Calculated properties

formula & symmetry & case & method & remark & result \\
\hline
(110)-oriented Mo3Cr surface & P4/mmm, #123 & 8.7 Å film & DFT (r2SCAN) & - & average nearest-neighbor distance 2.549 Å; height difference between the highest and lowest nuclei in the film 6.521 Å; smallest interatomic separation 2.446 Å \\
Zr8Cu2FeNi & P422, #89 & - & HISS & - & DOS near E_F (about ±0.4 eV) 0.715 states/eV per atom; mixing energy relative to Zr4CuNi and Zr4CuFe in the I422 structure 4.381 meV per atom \\
Ti3Ni4 & R-3, #148 & - & r2SCAN+rVV10 & - & DOS near E_F (about ±0.4 eV) 0.771 states/eV per atom \\
Ti2Sn & P63/mmc, #194 & Bi at the Sn position, 1 in 12 & DFT (PBEsol) & - & substitutional energy 0.91 eV \\
V11Ir & Immm, #71 & - & DFT (r2SCAN) & - & a-axis length 4.234 Å; b lattice parameter 5.969 Å; lattice constant c 12.55 Å; mass density 7.880 g/cm³; average nearest-neighbor distance 2.541 Å; smallest interatomic separation 2.527 Å \\
Ti2Ni & Fd-3m, #227 & - & DFT-LDA & - & DOS near E_F (about ±0.4 eV) 1.512 states/eV per atom \\
Nb5Se4 & I4/m & - & SG4 & - & DOS near E_F (about ±0.2 eV) 0.562 states/eV per atom \\
(001)-oriented InVO4-V surface & - & 4.9 Å film & DFT (r2SCAN) & - & calculated electronic band gap 3.07 eV \\
Pt5Al & C2/m, #12 & - & DFT (PBEsol) & - & Debye temperature Θ_D from the average sound velocity 276.5 K \\
Ru7IrSi8 & Fmmm, #69 & neutral vacant Ru site (site 2 of 3), 32-atom cell & HSEsol & doubtful & DOS near E_F (about ±0.4 eV) 0.129 states/eV per atom \\
(001)-oriented KGaH2 surface & Cmcm, #63 & 18.0 Å film & r2SCAN+D3(BJ)-ATM+SOC & - & ionization potential 2.77 eV \\
Ti3Ir2Si3 & Cmcm & neutral Si vacancy (next to 2 Ir and 7 Ti), 48-atom cell, from the pure elements & DFT (r2SCAN) & - & formation energy E_f 3.80 eV \\
MnFe2Al & Fm-3m, #225 & Ti at the Mn position, 1 in 8 & PET-OMat-S (machine-learned potential) & not the ground state & substitutional energy -1.27 eV \\
Li4NpO5 & I4/m, #87 & - & EV93 & - & largest atomic spin magnetic moment 1.189 μ_B \\
Ga3PAsSb & P-4m2, #115 & - & hybrid DFT (HSE06) & - & calculated max. energy gap near E_F 1.028 eV; calculated highest occupied to lowest unoccupied eigenvalue gap 1.028 eV \\
NaHS & R3m, #160 & - & hybrid DFT (HSE06) & - & calculated max. energy gap near E_F 4.437 eV; calculated highest occupied to lowest unoccupied eigenvalue gap 4.437 eV \\